Computed values

Formula; Case; Theory; Remark; Atomic layer deposition window, upper temperature (scanned 50–400 °C) [°C]
thermal ALD of ruthenium on Ru(10-11) with bis(ethylcyclopentadienyl)ruthenium as the precursor and O2 as the co-reactant; doses: 10 Pa for 2 s then 100 Pa for 10 s, with 5 s purges; a mean-field microkinetic model on optB88-vdW//rev-vdW-DF2 (worse than guessing on published processes); "this model missed its lab check; the model has no sink for the precursor's carbon, so any that stays limits growth; no sign that the precursor is stable; saturation is unsure, as dense layers rebuild the surface"; 400
thermal ALD of Cu on Cu(111) from Cu(P(CH3)3)Cp, then H2O; doses: 10 Pa for 2 s then 100 Pa for 10 s, with 5 s purges; a mean-field microkinetic model on r²SCAN+rVV10//rev-vdW-DF2 (worse than guessing on published processes); "this model missed its lab check; the precursor already loosens a ligand as it lands; the model has no sink for the precursor's carbon, so any that stays limits growth; no sign that the precursor is stable; saturation is unsure, as dense layers rebuild the surface"; 400
thermal ALD of TaN on N-terminated ε-TaN(10-11) from Ta(CH3)3Cl2, then NH3, then H2; doses: 10 Pa for 2 s then 100 Pa for 10 s then 100 Pa for 10 s, with 5 s purges; a mean-field microkinetic model on rev-vdW-DF2 (worse than guessing on published processes); "this model missed its lab check; the model lacks some of a nitride's states, so a lack of growth may be false; growth from the precursor alone may be false; the model has no sink for the precursor's carbon, so any that stays limits growth; no sign that the precursor is stable; the precursor may go on decomposing, so the real window may end far lower; the film may be impure; by-products leave only because the model's crowding weakens their binding; a dose's limit may be the assumed depth at some temperatures"; 400
thermal atomic layer deposition of Rh on Rh(100) from Rh(CH2CHCH2)3 and H2, with Rh(CH2CHCH2)3 dosed first; doses: 10 Pa for 2 s then 100 Pa for 10 s, with 5 s purges; a mean-field microkinetic model on r²SCAN+rVV10//rev-vdW-DF2 (worse than guessing on published processes); "this model missed its lab check; the precursor already loosens a ligand as it lands; the model has no sink for the precursor's carbon, so any that stays limits growth; no sign that the precursor is stable; saturation is unsure, as dense layers rebuild the surface; the window has gaps"; 400
thermal ALD of Pt on Pt(111) from Pt(MeCp)(CH3)3, then O2, then NH3; doses: 10 Pa for 2 s then 100 Pa for 10 s then 100 Pa for 10 s, with 5 s purges; a mean-field microkinetic model on optB88-vdW//rev-vdW-DF2 (worse than guessing on published processes); "this model missed its lab check; the model has no sink for the precursor's carbon, so any that stays limits growth; no sign that the precursor is stable"; 400